Relaxed structures from a DFT study of Si on Hf's site near the interface of HfO2 on Si(001)

They can include metastable forms and reference structures, such as a clean host or a free molecule. Learned potentials proposed many of the starting structures, and made any amorphous part.

A periodic cell (H4Hf38O90Si105), relaxed in HSE06:
237
Lattice="10.8885 0 0 0 10.8885 0 -0.3885 -0.5417 31.6355" pbc="T T T"
O 1.31 9.756 0.047
O 6.578 9.933 0.26
O 1.225 4.352 0.358
Si 7.67 8.709 0.428
Si 2.406 3.25 0.644
Si -0.005 5.397 0.636
Si 0.201 10.865 0.555
Si 5.56 0.264 0.681
Si 2.374 8.636 0.687
Si 5.931 5.115 0.75
Si 7.589 3.383 0.878
Si 9.389 9.728 1.757
Si 1.284 1.576 1.899
Si 4.042 4.303 1.944
Si 1.165 7.038 1.901
Si 6.726 7.027 1.866
Si 3.957 9.852 1.908
Si 9.375 4.303 2.042
Si 6.703 1.642 2.132
Si 2.618 5.691 3.224
Si 5.29 8.363 3.201
Si 10.679 8.372 3.235
Si 2.608 0.247 3.317
Si 8.124 0.189 3.262
Si 10.752 2.866 3.284
Si 8.065 5.737 3.341
Si 5.254 2.923 3.41
Si 1.261 4.271 4.575
Si 3.948 7.02 4.617
Si 1.2 9.717 4.59
Si 6.695 9.699 4.563
Si 3.932 1.547 4.735
Si 9.429 1.515 4.67
Si 6.673 4.317 4.654
Si 9.415 7.037 4.698
Si 5.335 0.136 5.973
Si 10.758 0.146 6.012
Si 2.558 2.918 6.016
Si 8.025 2.887 5.971
Si 5.287 5.64 5.997
Si 10.786 5.607 5.963
Si 2.555 8.34 5.958
Si 8.007 8.363 5.995
Si 1.22 1.514 7.347
Si 6.677 1.499 7.341
Si 9.412 4.23 7.306
Si 1.237 6.947 7.349
Si 6.666 6.977 7.34
Si 3.949 9.664 7.311
Si 3.943 4.247 7.363
Si 9.38 9.679 7.365
Si 8.035 5.578 8.646
Si 2.586 0.126 8.658
Si 8.013 0.128 8.722
Si 5.295 2.839 8.693
Si 10.736 2.853 8.685
Si 2.575 5.574 8.729
Si 5.277 8.291 8.688
Si 10.727 8.279 8.697
Si 3.92 1.454 10.043
Si 9.396 1.485 10.046
Si 6.69 4.21 10.002
Si 1.238 9.635 10.011
Si 1.208 4.174 10.069
Si 3.964 6.909 10.071
Si 9.379 6.887 10.054
Si 6.628 9.628 10.059
Si -0.116 0.101 11.362
Si 5.243 0.079 11.411
Si 2.557 2.783 11.422
Si 8.033 2.857 11.366
Si 5.321 5.5 11.398
Si 10.73 5.515 11.427
Si 7.953 8.196 11.387
Si 2.57 8.259 11.383
Si 6.611 1.522 12.649
Si 9.37 9.587 12.603
Si 3.967 4.115 12.745
Si 1.265 6.85 12.735
Si 1.211 1.413 12.812
Si 9.376 4.148 12.809
Si 6.639 6.813 12.827
Si 3.895 9.575 12.796
Si 7.989 0.112 13.832
Si 10.693 8.205 13.951
Si 2.655 5.472 14.105
Si 5.205 8.145 14.142
Si 2.553 0.035 14.195
Si -0.131 2.794 14.171
Si 5.292 2.761 14.153
Si 7.993 5.426 14.222
Si 6.675 9.631 15.152
Si 9.247 1.382 15.317
Si 9.488 6.804 15.402
Si 1.138 9.453 15.407
Si 1.328 4.116 15.507
Si 3.997 1.331 15.557
Si 6.608 4.069 15.644
Si 3.932 6.767 15.643
Si 8.095 8.349 16.401
Si 10.341 -0.266 16.509
Si 1.984 7.649 16.646
Si 0.35 5.879 16.7
Si 5.558 -0.014 16.778
Si 7.677 2.313 16.813
Si 2.917 2.95 16.873
Si 5.117 5.221 17.117
O 9.171 9.508 17.14
O 6.65 1.108 17.322
O 6.978 7.661 17.322
O 3.98 4.06 17.504
O 10.639 0.371 17.998
H 8.39 2.833 18.004
H 2.166 8.091 18.045
O 5.01 9.884 18.004
O 2.398 2.178 18.22
O -0.019 5.362 18.19
O 5.673 5.79 18.564
Hf 5.997 7.849 19.066
Hf 9.298 10.117 19.22
Hf 1.077 1.286 19.442
O 7.744 8.885 19.422
O 1.733 10.182 19.482
O 3.89 7.726 19.589
O 6.01 3.192 19.694
Hf 3.692 9.844 19.709
O 10.615 2.707 19.767
O 8.535 6.023 19.763
O 8.117 0.744 19.874
Hf 10.082 4.698 19.873
O 10.214 8.581 20.066
O 4.586 0.82 20.163
Hf 4.173 2.967 20.33
O 2.619 4.315 20.462
Hf 6.847 4.834 20.517
O 5.467 9.354 20.647
O 10.522 0.22 20.731
O 8.514 3.632 20.67
Hf 6.443 0.287 20.926
O 6.553 7.055 20.911
O 2.249 1.81 21.017
Hf 3.292 6.326 21.057
Hf 8.542 7.693 21.085
O 4.882 4.861 21.221
Hf 9.176 1.858 21.332
O 0.394 5.063 21.391
Hf 0.851 9.353 21.388
O 1.525 7.409 21.491
O 2.901 9.954 21.637
O 7.72 9.707 21.852
O 7.233 1.691 22.178
Hf 1.632 3.559 22.179
O 4.415 2.503 22.331
O 9.105 6.065 22.311
O 4.252 7.345 22.367
O -0.198 2.574 22.476
O 10.091 8.372 22.5
O 6.944 4.628 22.595
Hf 5.72 8.549 22.635
O 5.472 -0.141 22.838
Hf 3.434 0.614 22.808
O 3.064 5.026 22.911
Hf 0.144 6.496 22.901
O 9.151 0.64 23.341
O 7.551 7.843 23.305
O 0.689 10.197 23.272
Hf 5.092 4.214 23.357
O 2.067 1.924 23.539
Hf 8.813 9.545 23.676
Hf 0.226 1.187 23.947
O 0.808 4.778 23.903
Hf 7.835 5.883 23.988
Hf 6.909 1.205 24.146
O 1.581 7.375 24.24
O 2.975 10.233 24.356
O 5.701 5.862 24.454
O 5.139 8.525 24.627
O 6.273 2.994 24.747
O 9.878 6.435 24.757
Hf 2.611 5.612 24.858
O 4.894 1.039 25.075
O 3.756 3.873 25.099
O 7.378 10.26 25.056
O 8.479 4.338 25.173
Hf 1.245 9.14 25.249
O 0.153 2.693 25.287
O 9.954 9.121 25.274
Hf 10.458 4.625 25.65
Hf 4.432 10.086 25.748
O 0.672 0.258 25.806
O 8.322 1.544 25.771
O 7.611 6.931 25.858
Hf 5.616 7.125 26.098
O 1.384 5.178 26.361
O 3.562 6.613 26.369
Hf 4.488 2.567 26.469
Hf 9.465 7.602 26.59
Hf 7.616 3.27 26.656
O 2.776 9.277 26.665
O 0.637 7.839 26.846
O 5.745 4.158 26.906
Hf 0.417 1.792 27.034
O 5.745 9.036 26.993
Hf 7.936 -0.038 27.099
O 9.79 3.289 27.236
O 2.288 2.545 27.323
O 6.457 1.578 27.368
O 4.037 0.462 27.536
O 9.793 5.817 27.5
O 8.317 8.859 27.709
Hf 2.048 6.42 27.894
O 9.704 0.566 28.086
O 5.915 6.739 28.215
O 7.713 4.143 28.62
Hf 2.778 9.724 28.584
O 3.53 5.143 28.683
O 4.554 2.789 28.751
Hf 5.636 4.822 28.845
O 1.202 0.097 28.886
Hf 6.497 8.623 28.933
O 7.031 -0.241 28.958
Hf 9.82 4.453 28.968
O 1.016 4.899 28.955
Hf 5.309 0.801 29.09
Hf 2.486 3.446 29.115
O 2.279 7.957 29.093
O 0.115 2.36 29.269
O 4.659 9.604 29.346
Si -0.201 0.741 29.419
O 7.471 7.772 30.502
O 10.141 0.172 30.806
O 2.582 2.408 30.792
O 5.414 4.848 30.791
O 9.763 5.119 30.847
O 4.884 0.69 31.044
H 7.529 2.438 31.106
H 2.689 7.382 31.238

A periodic cell (H4Hf38O90Si105, charge -1, net moment 1 μB), relaxed in HSE06:
237
Lattice="10.8885 0 0 0 10.8885 0 -0.3885 -0.5417 31.6355" pbc="T T T"
O 1.409 9.507 0.005
O 6.577 9.842 0.194
O 1.277 4.248 0.298
Si 0.187 10.56 0.302
Si 7.649 8.589 0.395
Si 2.397 3.079 0.623
Si 5.597 0.178 0.714
Si 0.037 5.272 0.65
Si 2.48 8.436 0.676
Si 5.935 4.993 0.772
Si 7.609 3.27 0.884
Si 1.199 1.378 1.729
Si 9.409 9.57 1.699
Si 4.043 4.141 1.932
Si 1.223 6.895 1.913
Si 6.73 6.913 1.868
Si 3.995 9.731 1.901
Si 9.402 4.184 2.044
Si 6.761 1.527 2.166
Si 2.571 0.132 3.234
Si 8.185 0.054 3.249
Si 10.774 2.706 3.23
Si 2.655 5.545 3.236
Si 10.709 8.247 3.211
Si 5.318 8.256 3.217
Si 8.093 5.633 3.335
Si 5.28 2.805 3.415
Si 1.276 4.126 4.554
Si 3.971 6.906 4.62
Si 1.211 9.614 4.569
Si 6.731 9.594 4.563
Si 3.912 1.426 4.689
Si 9.461 1.4 4.665
Si 6.692 4.219 4.651
Si 9.441 6.932 4.692
Si 5.341 0.041 5.946
Si 10.811 5.491 5.946
Si 2.574 8.244 5.946
Si 10.789 0.047 6.015
Si 2.58 2.807 6.012
Si 8.052 2.788 5.96
Si 5.318 5.548 6.007
Si 8.041 8.267 6.001
Si 6.684 1.414 7.325
Si 9.431 4.139 7.306
Si 1.254 6.853 7.338
Si 3.967 9.573 7.305
Si 1.24 1.423 7.358
Si 3.962 4.157 7.36
Si 6.692 6.895 7.351
Si 9.403 9.595 7.373
Si 2.613 0.043 8.663
Si 8.028 0.057 8.717
Si 5.321 2.763 8.693
Si 10.758 2.778 8.692
Si 2.599 5.499 8.728
Si 8.066 5.501 8.652
Si 5.301 8.219 8.694
Si 10.756 8.197 8.697
Si 3.938 1.388 10.044
Si 6.709 4.148 10.007
Si 1.257 9.563 10.022
Si 9.405 1.423 10.053
Si 1.226 4.114 10.075
Si 3.98 6.846 10.079
Si 9.405 6.822 10.063
Si 6.644 9.57 10.066
Si -0.098 0.046 11.359
Si 5.264 0.032 11.413
Si 2.582 2.728 11.418
Si 8.055 2.81 11.374
Si 5.344 5.447 11.4
Si -0.124 5.469 11.436
Si 7.981 8.145 11.382
Si 2.593 8.2 11.397
Si 9.387 9.543 12.607
Si 6.615 1.491 12.653
Si 3.987 4.066 12.747
Si 1.229 1.37 12.809
Si 9.404 4.113 12.814
Si 1.294 6.799 12.765
Si 6.663 6.772 12.823
Si 3.915 9.538 12.802
Si 8.003 0.082 13.798
Si -0.172 8.177 13.936
Si 2.688 5.425 14.103
Si 5.235 8.112 14.129
Si 2.574 0.011 14.192
Si 5.312 2.737 14.151
Si -0.096 2.767 14.166
Si 8.022 5.406 14.214
Si 6.683 9.626 15.136
Si 9.247 1.368 15.274
Si 9.504 6.802 15.395
Si 1.143 9.443 15.393
Si 1.349 4.104 15.528
Si 4.008 1.327 15.564
Si 6.623 4.064 15.634
Si 3.957 6.742 15.628
Si 8.121 8.366 16.379
Si 10.352 -0.251 16.469
Si 2.005 7.637 16.606
Si 0.365 5.89 16.681
Si 5.579 -0.006 16.754
Si 7.698 2.307 16.771
Si 2.962 2.97 16.89
Si 5.156 5.242 17.112
O 9.19 9.529 17.136
O 6.675 1.105 17.314
O 7.033 7.71 17.361
O 4.031 4.074 17.553
O 10.639 0.438 17.956
H 8.422 2.824 17.96
H 2.215 8.094 18
O 5.035 9.914 18.017
O -0.024 5.409 18.19
O 2.488 2.243 18.297
O 5.71 5.842 18.56
Hf 5.999 7.932 19.053
Hf 9.275 10.196 19.181
Hf 1.044 1.353 19.401
O 1.708 10.249 19.445
O 7.719 8.991 19.46
O 3.88 7.789 19.595
O 5.989 3.239 19.708
Hf 3.669 9.888 19.678
O 10.618 2.794 19.774
O 8.542 6.125 19.802
O 8.1 0.812 19.87
Hf 10.082 4.795 19.88
O 10.183 8.665 20.063
O 4.514 0.89 20.235
Hf 4.117 3.072 20.226
O 2.558 4.406 20.461
Hf 6.816 4.923 20.48
O 8.495 3.714 20.629
O 10.498 0.308 20.692
O 5.441 9.443 20.651
Hf 6.422 0.373 20.925
O 6.544 7.156 20.916
O 2.184 1.87 21.019
Hf 3.268 6.414 21.073
Hf 8.525 7.785 21.113
O 4.838 4.964 21.154
Hf 9.163 1.95 21.308
Hf 0.816 9.438 21.336
O 0.359 5.167 21.435
O 1.493 7.505 21.541
O 2.861 9.998 21.587
O 7.665 9.795 21.927
O 7.244 1.768 22.159
Hf 1.609 3.66 22.181
O 4.335 2.645 22.259
O 9.094 6.173 22.359
O 4.244 7.435 22.37
O -0.262 2.708 22.501
O 6.909 4.773 22.549
O 10.084 8.494 22.528
Hf 3.374 0.779 22.607
Hf 5.715 8.644 22.629
O 5.415 -0.005 22.841
O 3.027 5.134 22.92
Hf 0.111 6.59 22.967
O 0.699 10.397 23.194
Hf 5.082 4.297 23.343
O 7.53 7.917 23.347
O 9.14 0.691 23.41
O 2.035 2.036 23.524
Hf 8.789 9.602 23.757
Hf 0.177 1.393 24.02
O 0.792 4.863 23.97
Hf 7.812 5.949 24.014
Hf 6.879 1.295 24.134
O 3.002 10.419 24.244
O 1.528 7.489 24.347
O 5.682 5.929 24.469
O 6.285 3.108 24.569
O 5.131 8.598 24.621
O 9.846 6.506 24.812
Hf 2.59 5.66 24.891
Hf 1.301 9.446 24.941
O 3.707 3.932 25.131
O 7.324 10.289 25.099
O 4.986 1.13 25.226
O 8.451 4.412 25.212
O 10.023 9.067 25.316
O 0.169 2.787 25.439
Hf 10.415 4.721 25.728
Hf 4.406 10.156 25.68
O 0.643 0.346 25.776
O 8.203 1.613 25.779
O 7.57 6.976 25.911
Hf 5.576 7.187 26.127
O 1.333 5.423 26.444
O 3.609 6.598 26.387
O 2.641 9.285 26.48
Hf 4.347 2.599 26.589
Hf 7.568 3.335 26.699
Hf 9.318 7.713 26.723
O 5.678 4.152 26.933
Hf 7.759 0.044 27.111
O 5.426 9.038 27.079
Hf 0.315 1.809 27.244
O 2.289 2.572 27.34
O 9.659 3.319 27.277
O 3.983 0.463 27.534
O 6.434 1.652 27.502
O 9.853 5.912 27.493
O 7.954 8.9 27.648
O 9.627 0.378 27.938
Hf 2.305 6.301 28.04
O 10.526 8.736 28.117
O 5.839 6.754 28.246
Hf 2.805 9.755 28.409
O 1.126 -0.008 28.632
O 7.692 4.238 28.627
O 4.488 2.757 28.8
O 3.579 5.05 28.789
Si 10.528 10.171 28.831
Hf 5.712 4.82 28.89
O 6.929 -0.227 29.021
Hf 9.975 4.482 29.004
O 2.339 7.984 28.968
Hf 6.351 8.659 29.012
O 0.323 2.766 29.09
O 1.077 5.116 29.12
Hf 5.231 0.837 29.188
Hf 2.336 3.384 29.21
O 4.546 9.687 29.447
O 10.123 10.302 30.407
O 7.416 7.677 30.455
O 2.595 2.219 30.781
O 5.446 4.785 30.825
O 9.752 5.037 30.899
H 7.544 2.328 31.11
O 4.945 0.702 31.154
H 2.808 7.162 31.239

A periodic cell (H4Hf39O90Si104), relaxed in r2SCAN:
237
Lattice="10.8885 0 0 0 10.8885 0 -0.3885 -0.5417 31.6355" pbc="T T T"
O 1.362 9.472 0.036
O 6.57 9.791 0.003
O 1.269 4.243 0.244
Si 7.707 8.577 0.356
Si 2.393 3.066 0.549
Si 0.154 10.524 0.465
Si 5.604 0.125 0.64
Si 0.018 5.251 0.622
Si 5.925 4.981 0.728
Si 2.456 8.394 0.675
Si 7.609 3.242 0.819
Si 1.228 1.373 1.737
Si 6.753 6.894 1.821
Si 9.388 9.521 1.8
Si 4.039 4.109 1.886
Si 1.203 6.857 1.913
Si 4.007 9.692 1.859
Si 9.399 4.139 2.012
Si 6.776 1.474 2.098
Si 2.602 0.105 3.214
Si 10.781 2.687 3.221
Si 2.654 5.506 3.211
Si 5.337 8.229 3.181
Si 10.704 8.184 3.25
Si 8.164 0.038 3.275
Si 8.101 5.601 3.302
Si 5.287 2.756 3.356
Si 1.278 4.102 4.546
Si 6.692 4.18 4.607
Si 3.979 6.876 4.583
Si 1.225 9.587 4.551
Si 6.718 9.565 4.564
Si 3.931 1.397 4.669
Si 9.47 1.382 4.659
Si 9.434 6.873 4.704
Si 5.341 0.015 5.946
Si 8.055 2.769 5.943
Si 2.589 8.216 5.924
Si 10.801 0.02 5.998
Si 2.591 2.777 5.989
Si -0.073 5.453 5.952
Si 5.323 5.514 5.972
Si 8.041 8.234 5.992
Si 1.25 1.398 7.341
Si 6.692 1.392 7.312
Si 3.968 4.132 7.338
Si 9.431 4.108 7.304
Si 1.263 6.831 7.322
Si 6.689 6.86 7.332
Si 3.968 9.547 7.297
Si 9.411 9.568 7.354
Si 8.066 5.477 8.644
Si 2.618 0.022 8.656
Si 8.041 0.034 8.704
Si 5.327 2.744 8.681
Si 10.768 2.75 8.683
Si 2.608 5.476 8.712
Si 5.307 8.191 8.681
Si 10.764 8.177 8.685
Si 3.946 1.371 10.036
Si 9.416 1.398 10.046
Si 6.713 4.125 10.004
Si 9.407 6.803 10.048
Si 1.263 9.545 10.014
Si 1.234 4.093 10.064
Si 3.986 6.823 10.068
Si 6.653 9.545 10.051
Si -0.085 0.028 11.365
Si 5.277 0.012 11.41
Si 2.592 2.714 11.421
Si 8.064 2.787 11.375
Si -0.124 5.448 11.429
Si 5.35 5.43 11.404
Si 7.989 8.126 11.384
Si 2.604 8.186 11.393
Si 9.396 9.527 12.611
Si 6.63 1.466 12.661
Si 1.241 1.358 12.817
Si 3.989 4.06 12.76
Si 9.406 4.097 12.817
Si 1.288 6.793 12.753
Si 6.667 6.758 12.831
Si 3.926 9.523 12.803
Si 8.018 0.064 13.837
Si -0.162 8.168 13.972
Si 2.684 5.424 14.131
Si 2.591 -0.002 14.211
Si 5.325 2.726 14.177
Si -0.091 2.755 14.183
Si 8.028 5.388 14.237
Si 5.244 8.105 14.152
Si 6.703 9.601 15.17
Si 9.267 1.358 15.309
Si 9.51 6.78 15.426
Si 1.169 9.434 15.429
Si 4.018 1.315 15.592
Si 1.348 4.087 15.552
Si 6.637 4.051 15.672
Si 3.958 6.748 15.659
Si 8.135 8.343 16.432
Si 10.376 -0.257 16.516
Si 0.373 5.871 16.732
Si 2.013 7.635 16.673
Si 5.594 -0.022 16.792
Si 7.72 2.301 16.832
Si 2.96 2.954 16.925
Si 5.156 5.238 17.148
O 9.209 9.515 17.159
O 6.695 1.089 17.353
O 7.028 7.671 17.378
O 4.024 4.07 17.566
O 10.646 0.444 17.988
H 8.445 2.824 18.016
O 5.045 9.891 18.035
H 2.191 8.076 18.074
O 0.003 5.398 18.238
O 2.483 2.23 18.324
O 5.694 5.84 18.59
Hf 5.989 7.933 19.081
Hf 9.281 10.205 19.215
O 7.708 9.016 19.44
Hf 1.049 1.358 19.459
O 1.709 10.243 19.467
O 3.878 7.795 19.61
O 5.998 3.255 19.698
Hf 3.67 9.902 19.711
O 10.608 2.791 19.785
O 8.541 6.123 19.783
O 8.122 0.851 19.864
Hf 10.078 4.79 19.929
O 10.193 8.657 20.058
O 4.533 0.902 20.195
Hf 4.13 3.072 20.26
O 2.567 4.4 20.479
Hf 6.824 4.929 20.499
O 10.504 0.301 20.731
O 8.497 3.725 20.697
O 5.443 9.445 20.675
Hf 6.438 0.38 20.89
O 6.549 7.155 20.914
O 2.196 1.857 21.062
Hf 3.274 6.423 21.096
Hf 8.531 7.783 21.111
O 4.842 4.972 21.172
Hf 9.174 1.945 21.361
O 0.383 5.173 21.448
Hf 0.828 9.433 21.365
O 1.512 7.509 21.55
O 2.877 10.008 21.62
O 7.695 9.817 21.881
O 7.214 1.793 22.132
Hf 1.635 3.674 22.225
O 4.337 2.661 22.291
O 9.094 6.165 22.346
O 4.272 7.453 22.386
O -0.219 2.72 22.511
O 10.089 8.483 22.509
O 6.892 4.807 22.573
Hf 3.38 0.778 22.671
Hf 5.717 8.685 22.669
O 5.412 0.011 22.829
O 3.018 5.19 22.942
Hf 0.12 6.586 22.965
O 0.712 10.374 23.23
O 9.174 0.751 23.344
O 7.537 7.941 23.331
Hf 5.049 4.358 23.361
O 2.06 2.049 23.58
Hf 8.815 9.665 23.701
Hf 0.206 1.384 24.035
O 0.786 4.852 23.978
Hf 7.796 5.977 24.013
Hf 6.795 1.346 24.086
O 3.008 10.402 24.289
O 1.514 7.502 24.352
O 5.677 5.98 24.513
O 6.217 3.159 24.572
O 5.102 8.642 24.672
O 9.845 6.497 24.795
Hf 2.572 5.716 24.945
Hf 1.303 9.439 25.016
O 7.315 10.311 24.964
O 3.669 3.983 25.134
O 4.904 1.174 25.183
O 8.42 4.426 25.194
O 10.019 9.1 25.246
O 0.145 2.75 25.467
O 8.072 1.637 25.703
Hf 10.397 4.659 25.723
Hf 4.403 10.215 25.746
O 0.681 0.34 25.795
O 7.561 7.052 25.928
Hf 5.576 7.26 26.146
O 1.275 5.468 26.446
O 3.577 6.693 26.424
Hf 4.295 2.665 26.586
Hf 9.414 7.617 26.589
O 2.713 9.286 26.56
Hf 7.513 3.361 26.685
O 5.634 4.234 26.908
Hf 7.621 0.037 26.989
O 5.861 9.267 27.028
Hf 0.254 1.766 27.301
O 2.275 2.634 27.342
O 9.578 3.277 27.274
O 9.751 5.816 27.435
O 3.963 0.512 27.55
O 6.363 1.683 27.459
O 9.477 0.504 27.709
O 0.115 8.297 27.744
O 8.407 8.989 27.847
Hf 2.145 6.479 28.067
O 5.806 6.898 28.267
Hf 2.725 9.847 28.469
O 1.031 0.034 28.571
O 7.611 4.278 28.626
O 3.48 5.178 28.739
O 4.482 2.854 28.795
Hf 10.188 9.838 28.765
Hf 5.626 4.906 28.855
O 6.964 -0.159 29.027
Hf 9.887 4.477 28.99
O 0.287 2.821 29.09
O 0.978 5.214 29.121
O 2.433 8.074 29.14
Hf 6.376 8.751 29.109
Hf 5.234 0.908 29.167
Hf 2.291 3.49 29.173
O 4.575 9.729 29.372
O 7.598 7.707 30.418
O 2.583 2.235 30.697
O 9.933 10.258 30.666
O 5.394 4.832 30.796
O 9.692 5.033 30.899
H 7.547 2.306 31.042
O 4.91 0.697 31.131
H 2.768 7.084 31.255
